{"formula": "C6I6", "sg": "P21/c", "xc": "rVV10", "directionally averaged hole effective mass (harmonic mean) [m₀]": 1.342}
{"formula": "Sc3InN4", "sg": "C2/c", "xc": "r2SCAN", "directionally averaged hole effective mass (harmonic mean) [m₀]": 0.596}
{"formula": "ZrMo2S8", "sg": "#164", "xc": "r²SCAN+D3(BJ)", "directionally averaged hole effective mass (harmonic mean) [m₀]": 0.716}
{"formula": "Cs2NaLaF6", "sg": "#87", "xc": "PBEsol", "remark": "doubtful", "directionally averaged hole effective mass (harmonic mean) [m₀]": 6.840}
{"formula": "Ba3Sc2Bi4", "sg": "#12", "case": "(100)-plane biaxial strain: +1.5%", "xc": "PBEsol", "remark": "doubtful: the gap is so narrow that the bands may be inverted", "directionally averaged hole effective mass (harmonic mean) [m₀]": 0.376}
{"formula": "YInF6", "sg": "#148", "xc": "r2SCAN", "remark": "doubtful", "directionally averaged hole effective mass (harmonic mean) [m₀]": 7.795}
{"formula": "MgGeO3 ilmenite", "case": "uniaxially strained by -1.5% along [1-100], zero transverse strain", "xc": "HSE06", "remark": "doubtful", "directionally averaged hole effective mass (harmonic mean) [m₀]": 1.435}
{"formula": "CsCl-type CsBr", "case": "(110)-plane biaxial strain: -0.8%", "xc": "r2SCAN", "remark": "doubtful", "directionally averaged hole effective mass (harmonic mean) [m₀]": 1.209}
{"formula": "Mg2BeCd3Te6", "sg": "#156", "case": "-1.5% biaxial strain parallel to (0001), zero out-of-plane strain", "xc": "mBJ", "directionally averaged hole effective mass (harmonic mean) [m₀]": 0.432}
{"formula": "Mg2LaTaO6", "sg": "#148", "case": "+3% strain applied along the [11-20] axis", "xc": "PBEsol", "remark": "doubtful", "directionally averaged hole effective mass (harmonic mean) [m₀]": 2.510}
{"formula": "WInO4", "sg": "#164", "case": "(10-10)-plane biaxial strain: -2%", "xc": "PBEsol", "remark": "doubtful", "directionally averaged hole effective mass (harmonic mean) [m₀]": 2.362}
{"formula": "PbZrO3", "sg": "Amm2", "case": "+1.5% uniaxial strain along [001]", "xc": "PBEsol", "directionally averaged hole effective mass (harmonic mean) [m₀]": 0.585, "E(ε) − E(0) [meV/atom]": 1.345, "uniaxial normal stress (compression negative) [GPa]": 1.971}
{"formula": "LuAgO2", "sg": "#194", "xc": "PBEsol+D3(BJ)", "remark": "doubtful", "directionally averaged hole effective mass (harmonic mean) [m₀]": 1.381}
{"formula": "C4H6N4O3S2", "sg": "#2", "case": "-1.5% biaxial strain parallel to (100), zero out-of-plane strain", "xc": "LDA", "remark": "doubtful", "directionally averaged hole effective mass (harmonic mean) [m₀]": 5.166}
{"formula": "Cd2Mg4S5Se", "sg": "#156", "case": "sheared by +3% between the [11-20] and [0001] axes", "xc": "r2SCAN", "directionally averaged hole effective mass (harmonic mean) [m₀]": 0.507, "E(ε) − E(0) [meV/atom]": 1.117, "shear stress [GPa]": 0.496}
{"formula": "ordered GaTe0.5S0.5", "sg": "#160", "xc": "rMGGAC", "remark": "doubtful", "directionally averaged hole effective mass (harmonic mean) [m₀]": 0.567}
{"formula": "C2As2F12N2Te4", "sg": "P21/c", "case": "at 3 GPa", "xc": "r²SCAN+D3(BJ)", "remark": "doubtful", "directionally averaged hole effective mass (harmonic mean) [m₀]": 2.248}
{"formula": "ordered GeTe0.5S1.5", "sg": "#5", "xc": "AM05", "remark": "doubtful", "directionally averaged hole effective mass (harmonic mean) [m₀]": 1.440}
{"formula": "C16H11N3", "sg": "#2", "case": "under an applied pressure of 2 GPa", "xc": "r²SCAN+D3(BJ)", "directionally averaged hole effective mass (harmonic mean) [m₀]": 1.760}
{"formula": "BaSnZrTiO6", "sg": "#99", "case": "(001)-plane biaxial strain: -2.25%", "xc": "r2SCAN", "directionally averaged hole effective mass (harmonic mean) [m₀]": 0.681, "E(ε) − E(0) [meV/atom]": 7.591, "half-trace of the in-plane stress tensor (compression negative) [GPa]": -3.911}
{"formula": "RaAgSF", "sg": "#129", "case": "-1.5% strain applied along the [001] axis", "xc": "mBJ", "directionally averaged hole effective mass (harmonic mean) [m₀]": 1.211}
{"formula": "C3H3BrN2O3", "sg": "#11", "case": "(001)-plane biaxial strain: +0.5%", "xc": "rVV10", "remark": "doubtful", "directionally averaged hole effective mass (harmonic mean) [m₀]": 2.940}
{"formula": "tetragonal YNbO4", "sg": "I41/a", "case": "+1% biaxial strain in the (001) plane", "xc": "r2SCAN", "remark": "doubtful", "directionally averaged hole effective mass (harmonic mean) [m₀]": 2.153}
{"formula": "LaHI2", "sg": "#160", "xc": "r²SCAN+D3(BJ)", "directionally averaged hole effective mass (harmonic mean) [m₀]": 2.088, "G_VRH [GPa]": 13.92, "Young's modulus (Voigt–Reuss–Hill average) [GPa]": 34.53, "stiffness matrix element C11 [GPa]": 69.72, "stiffness matrix element C12 [GPa]": 16.06}